First-principles data

Calculations on an O atom (neighbours In at 2.06 Å (which has 5 O), In at 2.08 Å (5 O), In at 2.11 Å (5 O); 2.65 Å from the defect) at interstitial H (charge 0; as H on metal; nearest metals In at 2.1 Å, In at 2.7 Å, In at 2.8 Å, Zn at 3.0 Å and In at 3.4 Å) in amorphous InGaZnO4 of low density (5.53 g/cm³) with HSE06 on r2SCAN geometries (remark: a learned potential made the glass; this form is never the stable one in HSE06) yield a net s spin on the atom (in its PAW sphere) of 0.001 electrons and a net p spin on the atom (in its PAW sphere) of 0.019 electrons.

With ωB97M-V//ωB97X-D3(BJ), we obtain for the gas-phase dissociative ionization e⁻ + MnO3 → MnO2 + O⁺ + 2 e⁻ (remark: not checked against measurements; unsure, as CCSD(T) disagrees; the double hybrid and the other functionals disagree) a thermochemical threshold energy at 0 K of 17.26 eV.

With HSE06-D3(BJ)//r2SCAN+rVV10, we obtain for the etch step (*Ge)GeCl3 + HCl(g) → *GeH + GeCl4(g) (HCl breaking the last Ge-Ge back bond; once the site has reacted with 2 HCl) on (111) surface of germanium with one Cl atop every top-layer Ge atom (1.25 nm² slab cell) (remark: r2SCAN+rVV10 missed its lab check on barriers; a barrierless path may exist; a lower path may exist; includes the strain of a crowded layer; its electronic state is in doubt; other bonds change too) an activation barrier (from the adsorbed state) of 2.94 eV, a transition-state energy (relative to the separated reactants) of 2.76 eV, a reverse barrier (from the adsorbed products) of 4.55 eV and an overall barrier (largest rise from any state to a later one, desorption included) of 2.94 eV.

Calculations on an In atom (bonded to 6 O; 2.61 Å from the defect) at interstitial H (charge -1; as a hydroxyl; nearest metals Zn at 2.0 Å, Zn at 2.2 Å, Zn at 2.6 Å, In at 2.6 Å and Zn at 2.7 Å) in amorphous In-Zn-O with In:Zn = 1:3 with DFT (r2SCAN) (remark: such values missed their lab check, which had only other elements; a learned potential made the glass; it may ionize in a larger cell; metals trap two of the electrons, and in HSE06 such forms are almost never as stable as charge +1) yield a quadrupole coupling C_Q of ¹¹⁵In of 174 MHz and a field-gradient asymmetry η of 0.51.

Calculations on cobalt diffusion by exchange with a vacancy in hafnium mononitride in #225 (occupying the N lattice site, associated with a missing N atom) with PBEsol on r2SCAN geometries (remark: not checked against measurements) yield a solute-vacancy binding energy (positive if they attract) of 0.09 eV.

With r2SCAN+rVV10, we obtain for the reaction O-H* + HfI4 → O-HfI3* + HI at a full inhibitor layer of acetic acid (bound by AcOH + OH* → C2H3O2* + H2O; 3.4 per nm²) on amorphous SiO$_2$ with 4.1 OH per 100 Å² of surface (in-plane cell area 1.45 nm²) (remark: an unconfirmed saddle; one patch of a glass that a learned potential made; the slab has a lower form) a Bader charge of the reacting O atom at the transition state of -1.47 e, a Bader charge of the reacting H atom at the transition state of 0.65 e, a Bader charge of the reacting Hf atom at the transition state of 2.37 e and a Bader charge of the reacting I atom at the transition state of -0.63 e.

With ωB97X-D3(BJ), we obtain for gaseous WOCl4(NCMe) (name: (acetonitrile)tetrachlorooxotungsten) a Cl-W-O angle of 99 degrees and a N-W-O angle of 180 degrees.

Calculations on CH$_3$CH(CH$_2$)CH$_3$ transfer from Al(CH$_3$CH(CH$_2$)CH$_3$)3I* to the Al/Sc-terminated Al$_3$Sc(111) surface to give Al(CH$_3$CH(CH$_2$)CH$_3$)2I* and CH$_3$CH(CH$_2$)CH$_3$* with optB88-vdW//rev-vdW-DF2 (remark: the same calculation in rev-vdW-DF2 missed its lab check; an adsorbate has partly split) yield an activation barrier from the adsorbed reactant of 0.55 eV.

With transition-state theory on optB88-vdW//r2SCAN+rVV10, we obtain for the reaction O-H* + HfCl4 → O-HfCl3* + HCl at a full inhibitor layer of pyrrole (bound by pyrrole + OH* → C4H4N* + H2O; 3.3 per nm²) on amorphous HfO$_2$ with 6.7 OH per 100 Å² of surface (in-plane cell area 1.19 nm², pressure of the gas 10 Pa) (remark: not checked against measurements; from a constrained structure, not a true saddle; one patch of a glass that a learned potential made; the true top may be higher; with estimated vibrations) a log10 of the net rate per site in s⁻¹, ignoring competing reactions (150 °C) of -2.4, a log10 of the net rate per site in s⁻¹, ignoring competing reactions (250 °C) of -2.2 and a log10 of the net rate per site in s⁻¹, ignoring competing reactions (350 °C) of -2.0.

Calculations on the gas-phase reaction Si(CH3)2(N(CH3)2)2 + Si(OCH3)(OSiH3)3 → Si(CH3)2(OCH3)(N(CH3)2) + Si(OSiH3)3(N(CH3)2) (second reactant: a molecular model of a methoxy group; surface modeled: silica) with r2SCAN-D4//ωB97X-D3(BJ) (remark: not checked against measurements; part of the path wasn't followed, so the barrier may be higher) yield an activation enthalpy at 298 K (from separated reactants, singlet path) of 72.1 kJ/mol.

Calculations on a nitrogen interstitial defect ($\mathrm{N_{i}}$) in c-indium sesquioxide (charge +1, spin 1, about C1 symmetry, nucleus: In with 6 O at 2.09 to 2.36 Å and 1 N at 2.33 Å, 2.33 Å from the atom with the most spin) with PBEsol on HSE06 geometries (remark: the isotropic part lacks core polarization) yield an isotropic ¹¹⁵In hyperfine coupling a of -7.92 MHz and an axial ¹¹⁵In hyperfine coupling b (A∥ = a + 2b) of 3.84 MHz.

Calculations on the reaction Mo(CO)6 → Mo(CO)5* + CO at a full inhibitor layer of acetylacetone (enol) (bound by Hacac + OH* → C5H7O2* + H2O; 3.6 per nm²) on amorphous Al2O3 with 7.2 OH per nm² (1.11 nm² cell, gas at 10 Pa) with transition-state theory on HSE06-D3(BJ)//r2SCAN+rVV10 (remark: not checked against measurements; a surface atom is drawn up, over an unknown barrier; an unconfirmed saddle; one patch of a glass that a learned potential made; the slab has a lower form; with estimated vibrations) yield a log10 of the net rate per site in s⁻¹, ignoring competing reactions (150 °C) of -19.2, a log10 of the net rate per site in s⁻¹, ignoring competing reactions (250 °C) of -15.5 and a log10 of the net rate per site in s⁻¹, ignoring competing reactions (350 °C) of -12.9.

Calculations on Er-substituted polar orthorhombic HfO$_2$ with Er on 6.25% of cation sites and 1.56% of the O sites vacant to compensate it ((111) film, -2% biaxial strain, Hf$_{30}$Er$_2$O$_{63}$ SQS cell, single domain, axis 1 = long axis, axis 3 ∥ P (fluorite reference)) with DFT (r2SCAN) (remark: not checked against measurements) yield a piezoelectric constant d33,f of a clamped film (along its normal) of -3.02 pm/V.

Calculations on an O vacancy in amorphous In-Ga-Zn oxide (In:Ga:Zn = 1:2:1) (mean over 4 sites with 1 In + 2 Ga + 1 Zn around the O site) with hybrid DFT (HSE06) (remark: a learned potential made the glass; not checked against measurements; the RPA puts such levels lower in energy) yield a transition level below conduction band (+2/0) of -0.18 eV, a transition level below conduction band (+2/0, after any downhill hop at each charge) of -0.38 eV and a transition level below conduction band (+2/0, with both charges kept at one site) of 0.34 eV.

With transition-state theory on r2SCAN+rVV10, we obtain for one CH4 molecule in amorphous Si$_{46}$N$_{32}$C$_{26}$H$_{28}$ (SiCN:H, [H] = 21 at.%) (bottleneck in one amorphous cell, ringed by 11 Si, 5 C and 6 N atoms, centred 1.82 Å from the closest atom of the unperturbed matrix, shortest contact d(H–H) = 1.73 Å) (remark: not checked against measurements; the glass is a bond-switching model; for the intact gas, which may also react with the glass; uncertain by an order of magnitude or more; a real film may be far more permeable) a log10 of the permeability in mol/(m s Pa) (that cell's, dilute gas, 25 °C) of -33.6, a log10 of the permeability in mol/(m s Pa) (that cell's, dilute gas, 200 °C) of -26.8 and a log10 of the permeability in mol/(m s Pa) (that cell's, dilute gas, 400 °C) of -23.3.

Calculations on polar o-phase ZrO$_2$ (Pca2_1) doped with Sc on 6.25% of cation sites, with 1.56% of the O sites vacant for charge compensation and a further 1.56% vacant uncompensated (mechanically free, single Zr$_{30}$Sc$_2$O$_{62}$ SQS, monodomain, long axis as 1, polarization as 3, sign of P taken from the fluorite reference) with hybrid DFT (HSE06) (remark: not checked against measurements) yield a piezoelectric constant e33 of -1.29 C/m², a piezoelectric constant e31 of -1.51 C/m², a piezoelectric constant e32 of -1.47 C/m², a piezoelectric constant e15 of -0.22 C/m² and a piezoelectric constant e24 of 0.67 C/m².

With transition-state theory on RPBE//r2SCAN+rVV10, we obtain for the etch step (*N)3SiF + HF(g) + NH3(g) → (*N)2SiF2 + *NH + NH3(g) (HF breaking the Si-N back bond, with NH3 as the proton's relay) on a-Si$_3$N$_4$ with 4.3 NH$_2$/nm² and 4.3 NH/nm² (1.16 nm² slab cell, reaction at the Si with starting bonds of 1.61 Å to F and 1.74, 1.74 and 1.75 Å to N, of which the 1.74 Å one is cleaved) (remark: r2SCAN+rVV10 missed its lab check on barriers; a higher saddle may lie on the way; its edge-sharing tetrahedra may be unusually reactive; one patch of a glass that a learned potential made; one site of one small amorphous model; the surface is metastable, as it has a lower form) a log10 of the rate constant of crossing the barrier in s⁻¹ (from the adsorbed state, 25 °C) of -29.6, a log10 of the rate constant of crossing the barrier in s⁻¹ (from the adsorbed state, 250 °C) of -11.7 and a log10 of the rate constant of crossing the barrier in s⁻¹ (from the adsorbed state, 600 °C) of -2.2.

With ωB97M-V//r2SCAN+rVV10, we obtain for the reaction GeH4(g) + Cl* → GeH3* + HCl(g) (exchange with a surface group; the two bonds swap partners) at a surface Si atom that is rebonded to a step on stepped Cl-covered Si(001)-(2×1) with SB steps of the rebonded type (in-plane supercell area 4.73 nm²) (remark: not checked against measurements) an adsorption energy before reaction (negative if bound) of -0.32 eV, a reaction energy (from the separated reactants to the separated products) of 0.45 eV, a reaction energy (from the separated reactants to the adsorbed products, before desorption) of 0.35 eV and a desorption energy of the gaseous product of 0.10 eV.

Calculations on H$_2$* on Mo(111) with rev-vdW-DF2 (remark: this method missed its lab check on binding energies) yield a harmonic free energy of adsorption at 10 Pa (200 °C) of 0.72 eV, a harmonic free energy of adsorption at 10 Pa (300 °C) of 0.91 eV and a harmonic free energy of adsorption at 10 Pa (400 °C) of 1.11 eV.

Calculations on the protonolysis reaction Al(C$_2$H$_5$)$_3$(g) + HCOOH(g) → Al(C$_2$H$_5$)$_2$(HCOO)(g) + C$_2$H$_6$(g) with r2SCAN-D4//ωB97X-D3(BJ) yield a reaction enthalpy at 298 K of -229.4 kJ/mol.

With DFT (r2SCAN), we obtain for an O atom (bonded to 1 In and 2 Zn; 2.31 Å from the defect) at interstitial H (charge +1; as a hydroxyl; nearest metals Zn at 2.5 Å, Zn at 2.6 Å, In at 2.8 Å, Zn at 2.9 Å and Zn at 3.0 Å) in amorphous phase of In-Ga-Zn-O with 2:1:2 cation stoichiometry (remark: such values missed their lab check; a learned potential made the glass) a quadrupole coupling C_Q of ¹⁷O of 3.14 MHz and a field-gradient asymmetry η of 0.38.

Calculations on (CH3)2NNH2* dissociation to CH3N(CH2)NH2* + H* at the (111) surface of copper with r2SCAN+rVV10//rev-vdW-DF2 (remark: the same calculation in rev-vdW-DF2 missed its lab check) yield an activation barrier from the adsorbed reactant of 1.21 eV and an energy of the transition state relative to the gas-phase reactant of 0.02 eV.

Calculations on a pair made of a missing silicon atom and germanium-site boron (VSi–BGe) in zinc-blende SiGe (an ordered alloy, charge -1, spin 1, about C3v symmetry, nucleus: Ge with 4 Si at 2.40 to 2.42 Å, 4.09 Å from the atom with the most spin, mean of 6 alike) with r2SCAN on HSE06 geometries (remark: the ground state is unsure) yield a net spin on the atom (in its Voronoi cell) of 0.032 electrons.

With DFT (r2SCAN), we obtain for Ca-substituted polar orthorhombic Hf$_{0.5}$Zr$_{0.5}$O$_2$ with Ca on 3.12% of cation sites and 1.56% of the O sites vacant to compensate it ((111) film, -2% biaxial strain, Zr$_{16}$Hf$_{15}$CaO$_{63}$ SQS cell, homogeneous polarization switching via the tetragonal phase) (remark: not checked against measurements; the tetragonal structure is distorted) a switching barrier of 46.4 meV per formula unit, an energy of the reversed state relative to the start, with the dopants left in place of 24.0 meV per formula unit and a spontaneous polarization (half the charge switched along c) of 50.3 μC/cm².